Q: What does r2SCAN shifted to the HSE06 gap give for K3NaZr2O6 in C2/m, monoclinic?
A: The threshold energy for direct absorption of 1 per micrometer is 6.09 eV, the calculated offset of the absorption onset above the band gap is 0.20 eV, the threshold energy for direct absorption of 10 per micrometer is 6.32 eV, the direct-transition absorption coefficient α(589 nm) is 0.00 per μm and the ideal solar cell efficiency for a 0.5 μm thick absorber with direct absorption only is 0.0 %.

Q: What does r2SCAN shifted to the HSE06 gap give for CdReO4I in C2/m, monoclinic?
A: The threshold energy for direct absorption of 1 per micrometer is 3.23 eV, the calculated offset of the absorption onset above the band gap is 0.24 eV, the threshold energy for direct absorption of 10 per micrometer is 4.39 eV, the direct-transition absorption coefficient α(589 nm) is 0.00 per μm and the ideal solar cell efficiency for a 0.5 μm thick absorber with direct absorption only is 2.9 %.

Q: What does r2SCAN+rVV10 shifted to the HSE06 gap give for SmSI-type hafnium nitride chloride?
A: The threshold energy for direct absorption of 1 per micrometer is 4.47 eV, the calculated offset of the absorption onset above the band gap is 1.27 eV, the threshold energy for direct absorption of 10 per micrometer is 4.70 eV, the direct-transition absorption coefficient α(589 nm) is 0.00 per μm and the ideal solar cell efficiency for a 0.5 μm thick absorber with direct absorption only is 0.1 %.

Q: What does r2SCAN+rVV10 shifted to the HSE06 gap give for C24H26CuO4 in P-1, triclinic?
A: The threshold energy for direct absorption of 1 per micrometer is 4.45 eV, the calculated offset of the absorption onset above the band gap is 0.80 eV, the threshold energy for direct absorption of 10 per micrometer is 4.65 eV, the direct-transition absorption coefficient α(589 nm) is 0.00 per μm and the ideal solar cell efficiency for a 0.5 μm thick absorber with direct absorption only is 0.0 %.

Task: estimate the r2SCAN shifted to the HSE06 gap result for Li2TlF5 in Cmcm.
Answer: threshold energy for direct absorption of 1 per micrometer 5.39 eV, calculated offset of the absorption onset above the band gap 0.56 eV, threshold energy for direct absorption of 10 per micrometer 5.78 eV, direct-transition absorption coefficient α(589 nm) 0.00 per μm and ideal solar cell efficiency for a 0.5 μm thick absorber with direct absorption only 0.0 %

Q: What does r2SCAN+U+rVV10 shifted to the HSE06 gap give for Cs2CaVBr6 in R-3m, rhombohedral?
A: The threshold energy for direct absorption of 1 per micrometer is 4.94 eV, the calculated offset of the absorption onset above the band gap is 0.81 eV, the threshold energy for direct absorption of 10 per micrometer is 5.85 eV, the direct-transition absorption coefficient α(589 nm) is 0.00 per μm and the ideal solar cell efficiency for a 0.5 μm thick absorber with direct absorption only is 0.0 %.

Q: What does r2SCAN shifted to the HSE06 gap give for HfSnGe2O7 in C2, monoclinic?
A: The threshold energy for direct absorption of 1 per micrometer is 4.11 eV, the calculated offset of the absorption onset above the band gap is 0.05 eV, the threshold energy for direct absorption of 10 per micrometer is 4.40 eV, the direct-transition absorption coefficient α(589 nm) is 0.00 per μm and the ideal solar cell efficiency for a 0.5 μm thick absorber with direct absorption only is 0.0 %.

Task: estimate the r2SCAN+U shifted to the HSE06 gap result for NaBa2CeF8 in I-4m2, tetragonal.
Answer: threshold energy for direct absorption of 1 per micrometer 6.26 eV, calculated offset of the absorption onset above the band gap 1.56 eV, threshold energy for direct absorption of 10 per micrometer 10.02 eV, direct-transition absorption coefficient α(589 nm) 0.00 per μm and ideal solar cell efficiency for a 0.5 μm thick absorber with direct absorption only 0.0 %